First-principles data

Calculations on a substitutional Cl impurity at the O site (5-fold site) in Rb<sub>2</sub>Sb<sub>2</sub>Al<sub>2</sub>O<sub>7</sub> [P-3m1] (1 out of 14) with r2SCAN+D4 yield a total spin moment per cell of 1 Bohr magnetons and a highest spin moment of any atom of 0.307 Bohr magnetons.

Calculations on a (010)-oriented surface of Mg<sub>3</sub>PdAu [Cmcm] (7.9 Å thick layer) with TM yield an E<sub>vac</sub> − E<sub>F</sub> of 3.29 eV.

With DFT-PBEsol, we obtain for a substitutional vanadium impurity at the Nb site in FeNbGe<sub>2</sub> [P4/nmm] (1 out of 8) an electronic DOS in a window of about ±0.4 eV centered on the Fermi energy of 0.636 states/eV per atom, an electron spin polarization in an energy window around E<sub>F</sub> of -26.96 %, a total spin moment per cell of 21.27 Bohr magnetons and a highest spin moment of any atom of 2.468 Bohr magnetons.

With BEEF-vdW, we obtain for Ga<sub>2</sub>GeO<sub>5</sub> [Pnnm] a calculated widest gap in the density of states around E<sub>F</sub> of 2.680 eV and a calculated ε(lowest unoccupied) − ε(highest occupied) of 2.680 eV.

Calculations on a substitutional Mo impurity at the Ta site in Ta<sub>2</sub>V<sub>3</sub>Ni [R-3m] (1 out of 8) with DFT (LDA) yield an electronic DOS in a window of about ±0.4 eV centered on the Fermi energy of 1.145 states/eV per atom.

Calculations on SrMgZnGa<sub>2</sub> [I-4m2] with MS2 (remark: doubtful: it includes the strain energy of another functional's geometry) yield a heat of formation of -0.33 eV per atom.

With r2SCAN+SOC, we obtain for ScPt<sub>5</sub>Pd<sub>2</sub> [I4/mmm] an electronic DOS in a window of about ±0.4 eV centered on the Fermi energy of 0.873 states/eV per atom.

With DFT-PBEsol, we obtain for Y<sub>4</sub>PtIn<sub>3</sub> [P4/mmm] (remark: without LO-TO splitting) a highest phonon wavenumber at q = 0 (without LO–TO splitting) of 182 cm-1.

With hybrid DFT (HSE06), we obtain for a (11-20)-oriented surface of MgHg<sub>3</sub>SeTe<sub>3</sub> [R3m] (11.3 Å thick layer) an E<sub>vac</sub> − E<sub>CBM</sub> of 4.29 eV.

With hybrid DFT (HSE06), we obtain for Zr<sub>2</sub>Au<sub>2</sub>AlGa [P-4m2] an atomic volume of 20.5 A^3/atom.

Calculations on a substitutional Fe impurity at the Ag site in wurtzite-stannite Ag<sub>2</sub>HgSnSe<sub>4</sub> (1 out of 8) with DFT-PBEsol (remark: doubtful: the moment doesn't fit the electron count, so bands are partly filled on this k-mesh) yield a total spin moment per cell of 3.25 Bohr magnetons and a highest spin moment of any atom of 2.869 Bohr magnetons.

Calculations on ScInCrWO<sub>8</sub> [P3m1] with N12 (remark: doubtful: it includes the strain energy of another functional's geometry) yield a heat of formation of -2.08 eV per atom.

Calculations on a substitutional Mn impurity at the Ti site in D022 titanium trialuminide (1 out of 9) with DFT (r2SCAN) (remark: doubtful) yield a total spin moment per cell of 2.895 Bohr magnetons.

With r2SCAN+D3(BJ)-ATM, we obtain for a substitutional H impurity at the O site (next to 2 Ga and 1 Ta) in wolframite-type gallium orthotantalate (1 out of 16) a ΔE<sub>sub</sub> of 5.70 eV.

With DFT-PBEsol, we obtain for HfZrIr<sub>2</sub>W<sub>2</sub> [Imm2] an electronic DOS in a window of about ±0.4 eV centered on the Fermi energy of 0.873 states/eV per atom, an isotropic shear modulus μ (Hill approximation) of 97.79 GPa, a VRH Young's modulus of 259.7 GPa, an ω<sub>max</sub>(Γ) of the simulation cell of 251.6 cm-1, a polycrystalline Poisson's ratio ν (Hill average) of 0.328 and an isotropic aggregate V<sub>P</sub> of 4.814 km/s.

With DFT (r2SCAN), we obtain for a (11-20)-oriented slab of Mn<sub>2</sub>FeCo (t ≈ 7 Å, outermost Mn atoms replaced with Cr) (remark: doubtful) a total magnetic moment per atom of 1.92 μ_B/atom.

Calculations on VGe2 [P6222] with DFT (LDA) yield an electronic DOS in a window of about ±0.2 eV centered on the Fermi energy of 0.644 states/eV per atom.

Calculations on the neutral He interstitial in LaCoPoO<sub>6</sub> [P312] (27-atom supercell) with MS-PBEl yield a calculated widest gap in the density of states around E<sub>F</sub> of 1.329 eV and a calculated ε(lowest unoccupied) − ε(highest occupied) of 1.329 eV.

Calculations on NaRuO<sub>3</sub> [C2/m] with MACE-MPA-0 (machine-learned potential) (remark: doubtful: it relaxed to a cell whose proportions differ from the given one's by over 8%) yield a Debye characteristic temperature from elastic data of 317.7 K.

Calculations on a substitutional Ni impurity at the Pd site (4-fold site) in Pd<sub>3</sub>Te<sub>4</sub> [I4<sub>1</sub>/amd] (1 out of 12) with hybrid DFT (HSE06) yield an electronic DOS in a window of about ±0.4 eV centered on the Fermi energy of 0.447 states/eV per atom.

With DFT (r2SCAN), we obtain for a (11-20)-oriented surface of SrRhF<sub>6</sub> [R-3m] (3.6 Å thick layer) a total magnetic moment per atom of 0.12 μ_B/atom.

Calculations on Al<sub>2</sub>NP [P-4m2] with DFT-PBEsol (remark: doubtful: the average over energy may be far from the value at the Fermi level itself, and can even change the other way) yield an electronic DOS in a window of about ±0.4 eV centered on the Fermi energy of 0.156 states/eV per atom.

With DFT (r2SCAN), we obtain for a substitutional Be impurity at the Al site (site 1 of 4) in GaAl<sub>4</sub>NAs<sub>4</sub> [Cm] (dopant: Be, 12.5%) an a-axis length of 12.66 Å, a lattice constant b of 3.683 Å, a c lattice constant of 9.399 Å, a mean distance between the dopant and its 4 nearest neighbours of 2.251 Å and a relative change in volume per atom of -3.093 %.

Calculations on the (11-20) surface of InB3N4 [P3m1] (4.1 Å film) with MACE-MPA-0 (machine-learned potential) yield a surface formation energy of 0.39 J m⁻².

With r2SCAN+D3(BJ), we obtain for a sheet of Mo2S2SeTe [Pm] (2 layers) a cleavage energy of 0.48 J m⁻².

With PET-OMAD-S (machine-learned potential), we obtain for a substitutional Sb impurity at the Sn site (site 1 of 3) in Sn<sub>5</sub>Te<sub>6</sub> [C2/m] (1 out of 15) (remark: doubtful: it includes the strain energy of another functional's geometry) a ΔE<sub>sub</sub> of 0.25 eV.

With HISS, we obtain for a (11-20)-oriented surface of HfAuZn<sub>4</sub> [P6/mmm] (8.6 Å thick layer) a calculated E<sub>g</sub> of 0.00 eV.

Calculations on Sr3Pt4Al4 [I-42m] with hybrid DFT (HSE06) yield an electronic DOS in a window of about ±0.4 eV centered on the Fermi energy of 0.361 states/eV per atom.

Calculations on Cd<sub>2</sub>SnPbP<sub>3</sub>Sb [P1] with DFT (r2SCAN) yield a ΔH<sub>mix</sub> relative to Cd<sub>2</sub>Sn<sub>2</sub>P<sub>3</sub>Sb (C2) and Cd<sub>2</sub>Pb<sub>2</sub>P<sub>3</sub>Sb (C2) of 0.193 meV per atom.

Calculations on Li substituting for Ag in CaAg2In5 [Immm] (1 in 6) with DFT (LDA) yield an electronic DOS in a window of about ±0.4 eV centered on the Fermi energy of 0.329 states/eV per atom.

With r2SCAN+D3(BJ)-ATM, we obtain for MgVI<sub>4</sub> [R-3m] a calculated widest gap in the density of states around E<sub>F</sub> of 2.106 eV and a calculated ε(lowest unoccupied) − ε(highest occupied) of 2.106 eV.

With mBEEF, we obtain for RbTlIn<sub>2</sub>I<sub>3</sub>Cl [Pm] (remark: doubtful: the cell and its end members may not have kept one structure) a ΔH<sub>mix</sub> relative to RbTlIn<sub>2</sub>I<sub>4</sub> (P2/m) and RbTlIn<sub>2</sub>Cl<sub>4</sub> (P2/m) of 11.80 meV per atom.